DFT results

Compound  Symmetry  Functional  Shear modulus μ [GPa]  Elastic modulus (E) [GPa]
LiZr3In4  I4/mmm  r2SCAN+rVV10  52  131
HfZr7  P-6m2  r2SCAN meta-GGA  44  114